Compound; Space group; Case; Theory; Remark; Result
IrPd3Al4; No. 146; In-on-Al substitution (In_Al) (next to 6 Al, 2 Ir and 5 Pd), substitution level 1/16; DFT (r2SCAN); -; "lattice constant a 6.962 Å; cell length c 8.323 Å; ⟨dNN⟩ (dopant site, 13-fold coordination) 2.859 Å; volume change per atom 1.595 %"
mercury(II) telluride; No. 216; P-on-Te substitution (P_Te), substitution level 1/16; DFT (r2SCAN); -; "lattice constant a 6.525 Å; ⟨dNN⟩ (dopant site, 4-fold coordination) 2.485 Å; volume change per atom -2.480 %"
TaSn2SSe5; Cm; -; BEEF-vdW; doubtful: it includes the strain energy of another functional's geometry; E_form -0.46 eV per atom
BaMg6Ag4; P-6m2; Ca substituting for Mg (11-fold site), 1 in 18; r2SCAN+SOC; -; density of electronic states g(E) within roughly 0.4 eV on either side of the Fermi level 0.511 states/eV per atom
MgCd6SeTe6; No. 160; -; DFT (r2SCAN); -; "lattice constant a 4.579 Å; cell length c 78.58 Å"
Sc3RuRh2Ga3(10-10); No. 189; film 12.6 angstroms in thickness; r2SCAN+SOC; -; E_vac − EF 3.91 eV
CaC2N2S2; No. 15; -; PET-MAD-S 1.6 (machine-learned potential); -; E_form -0.58 eV per atom
zirconium disulphide; No. 186; As-on-S substitution (As_S) (site 1 of 2), substitution level 1/16; rVV10; -; substitution energy 2.76 eV
AuSnSbTe3; No. 11; -; PET-OMat-S (machine-learned potential); -; E_form -0.12 eV per atom
CuBi3O6; P2/m; (110) surface, 6.3 Å film; vdW-DF3-opt2; -; calculated lowest direct bandgap 0.846 eV
Rh4NiZnIn2; P4/mmm; neutral In vacancy (site 1 of 2), 32-atom cell, from the pure elements; r2SCAN+rVV10; -; energy of formation 3.51 eV
Hf4Bi7Sb; I-42m; -; hybrid DFT (HSE06); -; calculated energy band gap 0.00 eV
Ba4SiGe(10-10); No. 166; film 9.6 angstroms in thickness; DFT (PBEsol); -; E_vac − EF 2.07 eV
Ba4CaTe5; No. 166; -; r2SCAN+SOC; -; electron effective mass m* 0.38 mₑ
Cu10Sn3; P63/m; Sb substituting for Sn, 1 in 6; r2SCAN+rVV10+SOC; -; density of electronic states g(E) within roughly 0.4 eV on either side of the Fermi level 0.223 states/eV per atom
pyrite-type iridium(IV) oxide; -; As-on-O substitution (As_O), substitution level 1/16; DFT (r2SCAN); -; "lattice constant a 4.974 Å; ⟨dNN⟩ (dopant site, 3-fold coordination) 2.138 Å; volume change per atom 5.571 %"
RuSn2; I4/mcm; Fe substituting for Ru, 12.5% Fe; PBEsol+DMFT; -; "maximum dynamically screened moment of a d shell in the paramagnetic state 2.203 μ_B; largest instantaneous d-electron local moment 2.498 μ_B"
NiV2S4; No. 12; -; DFT-LDA; -; calculated energy band gap 0.00 eV
CaGa2Sn; No. 62; Ge-on-Sn substitution (Ge_Sn), substitution level 1/8; hybrid DFT (HSE06); -; density of electronic states g(E) within roughly 0.4 eV on either side of the Fermi level 0.197 states/eV per atom
In4Ga3N7; No. 8; As-on-N substitution (As_N) (site 6 of 7), substitution level 1/21; hybrid DFT (HSE06); -; "calculated largest eigenvalue gap in the neighborhood of the Fermi level 0.373 eV; calculated HOMO-LUMO gap 0.373 eV"
PtNi3; No. 166; -; EAM (force field); -; "polycrystalline longitudinal sound velocity 4.757 km/s; isotropic aggregate VS 2.283 km/s; Debye temperature from elastic constants 339.0 K"
MgCd7Te8; I-42m; Al substituting for Cd (site 3 of 3), 1 in 14; DFT (r2SCAN); -; substitution energy 1.29 eV
BeSiP2; No. 31; -; DFT (r2SCAN); -; "hole effective mass (harmonic mean over directions) 0.470 mₑ; VRH shear modulus G 73.29 GPa; Young's modulus (Voigt–Reuss–Hill average) 175.3 GPa; VRH Poisson's ratio 0.196; polycrystalline longitudinal sound velocity 8.879 km/s; isotropic aggregate VS 5.461 km/s"
LaN2; Fm-3m; (110) surface, 8.1 Å film; DFT (PBEsol); doubtful: the cells may differ in a second way, such as a distortion that only some of them made, so their differences needn't come from the stated change; E_vac − EF 1.84 eV
Hf2Cr3Si; No. 194; Zr-on-Hf substitution (Zr_Hf), substitution level 1/12; SOGGA; -; density of electronic states g(E) within roughly 0.4 eV on either side of the Fermi level 0.923 states/eV per atom
BaZnSe2(101); No. 84; film 12.8 angstroms in thickness; EV93; -; ionization potential (IP) 5.06 eV
K2In2IBr5; No. 1; -; DFT (PBEsol); -; E_form -1.24 eV per atom
lanthanum pentaphosphide; No. 11; Ba-on-La substitution (Ba_La), Ba doping level: 25%; DFT (PBEsol); doubtful: this method may have relaxed the cell to another structure than the given one; "lattice constant a 4.738 Å; b-axis length 9.654 Å; cell length c 5.676 Å; ⟨dNN⟩ (dopant site, 10-fold coordination) 3.212 Å; volume change per atom 3.414 %"
LiVF6; No. 12; -; DFT (PBEsol); -; calculated energy band gap 3.12 eV
Cd3Zn5Se8; No. 25; neutral interstitial H atom (H_i), supercell size: 32 atoms; r2SCAN+D3(BJ); -; "total spin magnetic moment of the cell 1 μ_B; maximum site-projected spin moment 0.487 μ_B"
Ca3ScNSb2; No. 71; -; GAM; -; density of electronic states g(E) within roughly 0.4 eV on either side of the Fermi level 0.123 states/eV per atom
Hf4S7Se; No. 8; 2D sheet, layer number N = 1; rVV10; -; CBM depth below vacuum 5.21 eV